DFT results

* Cd₂SSe in P3m1, trigonal: DFT-PBE mean electron effective mass 0.09 electron masses